First-principles data

| compound | space group | case | method | remark | result |
|---|---|---|---|---|---|
| coesite (silica) | C2/c | substitutional N on the O site, site 8f at 0.21 0.46 0.98 | r2SCAN with HSE06 band edges | - | zero-phonon transition energy for electron capture by the q = 0 defect 4.12 eV; structural relaxation energy after a defect of charge 0 captures an electron 1.33 eV; mean phonon energy Eph for capture of an electron by the 0 charge state 100 meV; HR factor S, lower limit (e⁻ capture, charge state 0) 13.3; classical barrier height Eb for radiationless electron capture at defect charge 0 1.47 eV; peak photon energy emitted if electron capture by the 0 charge state is radiative 2.79 eV |
| CuBSeS | Cc | substitutional Tb on the Cu site | r2SCAN with HSE06 band edges | further charges may be stable | ZPL for capture of a valence-band hole (initial charge state +1) 1.46 eV; relaxation energy E_rel (hole capture, initial charge +1) 0.77 eV; mean phonon energy ħω for hole capture at q = +1 22 meV; classical energy barrier for hole capture by multiphonon emission at charge +1 0.16 eV; photoluminescence peak energy for radiative recombination of a valence-band hole with the defect in charge state +1 0.69 eV; PL band width W(300 K) for hole capture by the +1 state 0.48 eV |
| HgGa4P4Se | R3m | substitutional Ni on the Ga site, site 3a at 0 0 0.59 | r2SCAN with HSE06 band edges | - | ZPL for capture of a valence-band hole (initial charge state -2) 1.07 eV; relaxation energy E_rel (hole capture, initial charge -2) 0.20 eV; mean phonon energy ħω for hole capture at q = -2 27 meV; lower bound on the HR factor for hole capture at charge -2 7.5; classical energy barrier for hole capture by multiphonon emission at charge -2 0.92 eV; photoluminescence peak energy for radiative recombination of a valence-band hole with the defect in charge state -2 0.87 eV |
| Y2Mo3O12 | P-421m | interstitial Y | r2SCAN with HSE06 band edges | - | ZPL for capture of a valence-band hole (initial charge state +2) 3.56 eV; relaxation energy E_rel (hole capture, initial charge +2) 1.87 eV; mean phonon energy ħω for hole capture at q = +2 55 meV; classical energy barrier for hole capture by multiphonon emission at charge +2 0.38 eV; photoluminescence peak energy for radiative recombination of a valence-band hole with the defect in charge state +2 1.69 eV; PL band width W(300 K) for hole capture by the +2 state 0.85 eV |
| LaSbS2Br2 | P2_1/c | substitutional F on the S site, site 4e at 0.16 0.07 0.81 | r2SCAN+rVV10 with HSE06 band edges | - | ZPL for capture of a valence-band hole (initial charge state 0) 1.59 eV; relaxation energy E_rel (hole capture, initial charge 0) 0.66 eV; mean phonon energy ħω for hole capture at q = 0 20 meV; lower bound on the HR factor for hole capture at charge 0 33.4; classical energy barrier for hole capture by multiphonon emission at charge 0 0.32 eV; photoluminescence peak energy for radiative recombination of a valence-band hole with the defect in charge state 0 0.93 eV |
| tetragonal LaOF | P4/nmm | interstitial La | r2SCAN with HSE06 band edges | further charges may be stable | ZPL for capture of a valence-band hole (initial charge state +2) 3.51 eV; relaxation energy E_rel (hole capture, initial charge +2) 0.73 eV; mean phonon energy ħω for hole capture at q = +2 53 meV; lower bound on the HR factor for hole capture at charge +2 13.7; classical energy barrier for hole capture by multiphonon emission at charge +2 2.64 eV; photoluminescence peak energy for radiative recombination of a valence-band hole with the defect in charge state +2 2.78 eV |
| cesium lithium titanium oxide (Cs3LiTi7O16) | P1 | Li monovacancy | r2SCAN with HSE06 band edges | further charges may be stable | zero-phonon transition energy for electron capture by the q = 0 defect 3.55 eV; structural relaxation energy after a defect of charge 0 captures an electron 1.29 eV; mean phonon energy Eph for capture of an electron by the 0 charge state 67 meV; HR factor S, lower limit (e⁻ capture, charge state 0) 19.1; classical barrier height Eb for radiationless electron capture at defect charge 0 0.99 eV; peak photon energy emitted if electron capture by the 0 charge state is radiative 2.26 eV |
| Ag2CdSiSe4 | I-42m | Se on Cd's site | r2SCAN+rVV10 with HSE06 band edges | further charges may be stable | ZPL for capture of a valence-band hole (initial charge state -1) 0.90 eV; relaxation energy E_rel (hole capture, initial charge -1) 0.42 eV; mean phonon energy ħω for hole capture at q = -1 8 meV; classical energy barrier for hole capture by multiphonon emission at charge -1 0.14 eV; photoluminescence peak energy for radiative recombination of a valence-band hole with the defect in charge state -1 0.48 eV; PL band width W(300 K) for hole capture by the -1 state 0.35 eV |